Calculated properties

According to r2SCAN with HSE06 band edges, Rh on B's site in cubic BAs (F-43m) (remark: less sure for a partly filled d or f shell; may be too deep) has a transition level above valence band (0/-1) of 1.52 eV and a transition level below conduction band (0/-1) of 0.30 eV.
According to HISS, substitutional Pt on the Zr site in m-ZrO2 (total spin moment of 1 μB in the +1 charge state and 0 μB in the 0 charge state) (remark: this method missed its lab check) has a transition level above valence band (+1/0) of 1.29 eV and a transition level below conduction band (+1/0) of 4.85 eV.
At the DD-RSH-CAM level, substitutional B on the La site in hexagonal La2O3 (remark: r2SCAN misplaces the host's 4f levels; the carriers may be the host's own; a charge may not be stable; the host's gap may be too wide) shows a transition level above valence band (+3/+2) of 1.66 eV, a transition level below conduction band (+3/+2) of 4.57 eV, a transition level above valence band (+2/0) of 2.01 eV and a transition level below conduction band (+2/0) of 4.22 eV.
At the r2SCAN meta-GGA level, a complex of substitutional N on the O site and substitutional Mg on the Al site in rhombohedral LaAlO3 (R-3c, No. 167) (minimum-energy configuration at every charge state) (remark: one charge would lose its carrier to a band; not checked against measurements) shows a transition level above valence band (+4/+3) of -0.32 eV.
At the HISS level, a complex of a H interstitial defect and an O vacancy defect in ordered Hf0.5Zr0.5O2 (Pc, No. 7) (O site, 2 Hf + 1 Zr neighbours at a mean 2.11 Å, net moment 0 μB at charge +3 and 1 μB at charge +2) (remark: one charge is never the lowest (negative U); the pair isn't bound at some charges; this method missed its lab check) shows a transition level above valence band (+3/+2) of 4.35 eV and a transition level below conduction band (+3/+2) of 2.14 eV.
According to HSE06 hybrid DFT, substitutional Pt on the Ga site in ordered Ga0.5Al0.5Sb (P-4m2, No. 115) (chemically ordered alloy) (remark: spin-orbit coupling matters here, and is left out; less sure for a partly filled d or f shell; a lower state may be missing; a charge may not be stable) has a transition level above valence band (+1/0) of 0.11 eV and a transition level below conduction band (+1/0) of 0.98 eV.
At the HSE06 hybrid DFT level, In_ad on free-standing ML GaSe (remark: such values missed their lab check) shows a transition level above valence band (+1/0) of 2.25 eV, a transition level below conduction band (+1/0) of 0.60 eV, a transition level relative to the vacuum level (+1/0) of -4.06 eV, a transition level above valence band (0/-1) of 2.32 eV, a transition level below conduction band (0/-1) of 0.53 eV and a transition level relative to the vacuum level (0/-1) of -3.99 eV.
According to HSE06 + a hydrogenic model with r2SCAN's band mass, substitutional Te on the As site in ordered Ga0.875Al0.125As (F-43m, No. 216) (ordered alloy, 16e site, 4 Ga neighbours at a mean 2.46 Å) (remark: spin-orbit coupling matters here, and is left out; this method missed its lab check) has a transition level above valence band (+1/0) of 1.48 eV and a transition level below conduction band (+1/0) of 0.00 eV.
At the r2SCAN meta-GGA level, a complex of substitutional C on the O site and substitutional As on the Si site in α-quartz SiO2 (spin magnetic moments of 0 and 1 μB in charge states -1 and -2, respectively, metastable in charge state -1) (remark: it has rearranged away from the named sites; one charge is never the lowest (negative U); the pair isn't bound at some charges; this method missed its lab check) shows a transition level above valence band (-1/-2) of 5.91 eV and a transition level below conduction band (-1/-2) of 0.70 eV.
According to HSE06 hybrid DFT, substitutional Cu on the Mg site in ordered Mg0.25Zn0.75Se (P-43m, No. 215) (chemically ordered alloy) (remark: less sure for a partly filled d or f shell; the host's gap may be too narrow; this method missed its lab check) has a transition level above valence band (0/-1) of 0.87 eV and a transition level below conduction band (0/-1) of 1.76 eV.
At the r2SCAN with HSE06 band edges level, interstitial Ag in B-Nb2O5 (C2/c) (remark: a lower state may be missing; less sure for a partly filled d or f shell; an unsure finite-size correction; a charge may not be stable; the host's gap is unsure) shows a transition level above valence band (+5/+4) of 0.81 eV, a transition level below conduction band (+5/+4) of 3.25 eV, a transition level above valence band (+4/+3) of 0.98 eV and a transition level below conduction band (+4/+3) of 3.08 eV.
According to DD-RSH-CAM, substitutional Sb on the Mg site in ordered Mg0.125Zn0.875Se (F-43m, No. 216) (chemically ordered alloy) has a transition level above valence band (+3/+2) of 0.40 eV, a transition level below conduction band (+3/+2) of 2.80 eV, a transition level above valence band (+2/+1) of 0.92 eV, a transition level below conduction band (+2/+1) of 2.28 eV, a transition level above valence band (+1/0) of 2.33 eV and a transition level below conduction band (+1/0) of 0.87 eV.
According to r2SCAN+rVV10 with HSE06 band edges + a polaron self-interaction correction, Zr on Al's site in Al4Sb3As (P-43m) (an ordered alloy) (remark: spin-orbit coupling matters here, and is left out; less sure for a partly filled d or f shell; this method missed its lab check) has a transition level above valence band (+1/0) of 0.97 eV and a transition level below conduction band (+1/0) of 0.45 eV.
At the r2SCAN meta-GGA level, B on Si's site in 3C-SiC (F-43m) (net spin 1 μB at charge 0 and 0 μB at charge -1) (remark: this method missed its lab check) shows a transition level above valence band (0/-1) of 0.13 eV and a transition level below conduction band (0/-1) of 1.60 eV. Experimentally, SiC (3C, F-43m) has a defect level above the valence band of 0.3 eV (for B, acceptor, shallow boron level) and a defect level above the valence band of 0.3 eV (for B, acceptor, shallow level).
At the G₀W₀@r2SCAN + r2SCAN relaxation energies level, substitutional Se on the O site in C-type Sc2O3 (remark: a charge may not be stable; the host's gap may be too narrow; not converged with the cell's size; not checked against measurements) shows a transition level above valence band (+2/0) of 2.35 eV.
At the HISS level, a complex of a H interstitial defect and antisite As on the Ga sublattice in ZB GaAs (spin magnetic moments of 0 and 1 μB in charge states +1 and 0, respectively, metastable in charge state +1) (remark: one charge is never the lowest (negative U); this method missed its lab check) shows a transition level above valence band (+1/0) of 0.81 eV and a transition level below conduction band (+1/0) of 0.91 eV.
According to DD-r2SCAN, Mo on Ga's site in beta-Ga2O3 (C2/m) (on the Ga site with 6 O neighbours at a mean 2.00 Å, net spin 1 μB at charge +2 and 2 μB at charge +1) has a transition level above valence band (+2/+1) of 2.51 eV and a transition level below conduction band (+2/+1) of 3.03 eV.
According to HSE06 hybrid DFT, substitutional Sr on the Al site in ordered Ga0.75Al0.25P (P-43m, No. 215) (chemically ordered alloy) (remark: a charge may not be stable; not checked against measurements) has a transition level above valence band (+1/0) of 0.05 eV and a transition level below conduction band (+1/0) of 2.24 eV.
According to HISS, substitutional Ru on the Sn site in rutile SnO2 (P4_2/mnm, No. 136) (total spin moment of 3 μB in the +1 charge state and 2 μB in the 0 charge state) (remark: this method missed its lab check) has a transition level above valence band (+1/0) of 1.68 eV and a transition level below conduction band (+1/0) of 2.37 eV.
According to HSE06 hybrid DFT, a complex of substitutional Ge on the Al site and substitutional C on the O site in α-Al2O3 (R-3c, No. 167) (minimum-energy configuration at every charge state) (remark: not checked against measurements) has a transition level above valence band (+1/0) of 2.74 eV, a pressure coefficient of the transition level's height above the valence band (+1/0) of 1 meV/GPa and a pressure coefficient of the transition level's depth below the conduction band (+1/0) of 50 meV/GPa.
At the DD-r2SCAN level, a complex of a N vacancy defect and substitutional B on the Ga site in wurtzite GaN (total spin moment of 0 μB in the +3 charge state and 1 μB in the +2 charge state) (remark: one charge is never the lowest (negative U)) shows a transition level above valence band (+3/+2) of 1.09 eV and a transition level below conduction band (+3/+2) of 2.60 eV.
At the G₀W₀@r2SCAN + r2SCAN relaxation energies level, substitutional Bi on the Be site in wurtzite BeO (P6_3mc, No. 186) (remark: spin-orbit coupling matters here, and is left out; the host's gap may be too narrow; not converged with the cell's size; not checked against measurements) shows a transition level above valence band (+1/0) of 7.09 eV, a transition level above valence band (0/-1) of 7.65 eV and a transition level above valence band (-1/-2) of 8.52 eV.
According to DD-r2SCAN, a Ge vacancy defect in quartz-type GeO2 (spin magnetic moments of 1 and 0 μB in charge states -1 and -2, respectively, metastable in charge state -1) (remark: one charge is never the lowest (negative U)) has a transition level above valence band (-1/-2) of 4.91 eV and a transition level below conduction band (-1/-2) of 2.91 eV.
According to HSE06 hybrid DFT, Ti on S's site in free-standing monolayer 2H-MoS2 (remark: a charge is only barely stable; such values missed their lab check) has a transition level above valence band (0/-1) of 2.10 eV, a transition level below conduction band (0/-1) of 0.12 eV and a transition level relative to the vacuum level (0/-1) of -4.28 eV.
At the DD-RSH-CAM level, interstitial Mn in Al8SbAs7 (F-43m) (an ordered alloy) (remark: a lower state may be missing; a less sure level; may be too deep; less sure for a partly filled d or f shell; this method missed its lab check) shows a transition level above valence band (+2/+1) of 1.41 eV and a transition level below conduction band (+2/+1) of 0.37 eV.
According to DD-r2SCAN, Al on Zn's site next to a vacancy of Ga in InGaZnO4 (P2/m) (with its cations ordered, net spin 1 μB at charge +1 and 0 μB at charge 0) (remark: one charge is never the lowest (negative U)) has a transition level above valence band (+1/0) of 2.21 eV and a transition level below conduction band (+1/0) of 1.87 eV.
According to HSE06 hybrid DFT, substitutional Br on the N site in ordered Sc0.125Al0.875N (Cm, No. 8) (chemically ordered alloy, 2a site, 4 Al neighbors, mean bond length 1.94 Å) (remark: the host's gap may be too narrow) has a transition level above valence band (+2/0) of 5.00 eV and a transition level below conduction band (+2/0) of 0.34 eV.
At the DD-RSH-CAM level, substitutional Mo on the Ba site in tetragonal BaTiO3 (P4mm, No. 99) (remark: the perfect host is probably unstable at 0 K; less sure for a partly filled d or f shell) shows a transition level above valence band (+1/0) of 3.75 eV and a transition level below conduction band (+1/0) of 0.57 eV.
According to DD-RSH-CAM, Re on B's site in Al7BN8 (Cm) (an ordered alloy) (remark: spin-orbit coupling matters here, and is left out; less sure for a partly filled d or f shell; a charge may not be stable; the carriers may be the host's own) has a transition level above valence band (-2/-4) of 5.82 eV and a transition level below conduction band (-2/-4) of 0.07 eV.
At the HSE06 hybrid DFT level, a complex of substitutional Y on the Al site and substitutional B on the Al site in w-AlN (minimum-energy configuration at every charge state) (remark: not checked against measurements) shows a transition level above valence band (+1/0) of 0.89 eV, a pressure coefficient of the transition level's height above the valence band (+1/0) of -17 meV/GPa and a pressure coefficient of the transition level's depth below the conduction band (+1/0) of 60 meV/GPa.
According to HSE06 hybrid DFT, N on Si's site next to Pt on Si's site in diamond cubic Si (Fd-3m) (net spin 0 μB at charge +1 and 1 μB at charge 0) (remark: one charge is never the lowest (negative U)) has a transition level above valence band (+1/0) of 0.54 eV and a transition level below conduction band (+1/0) of 0.60 eV.
At the HSE06 + a hydrogenic model with r2SCAN's band mass level, In on Cd's site in zinc-blende CdTe (F-43m) (remark: spin-orbit coupling matters here, and is left out; this method missed its lab check) shows a transition level above valence band (+1/0) of 1.56 eV and a transition level below conduction band (+1/0) of 0.01 eV. In experiments on CdTe (F-43m), the defect level below the conduction band is 14 meV, or 0.014 eV (for In, shallow donor) and the defect level below the conduction band is 14 meV, or 0.014 eV (for In, donor).